Computed values

Q: What does r²SCAN give for Si-site Mg at the symmetric tilt grain boundary with (112) boundary plane and [1-10] tilt axis in C11b MoSi2 (area per solute atom of 0.82 nm²) (remark: not checked against measurements; the solute relaxes over 1 Å off that site)?
A: The impurity segregation energy at the most favourable site with respect to a substitutional lattice site in bulk MoSi2 (negative = exothermic) is -0.50 eV.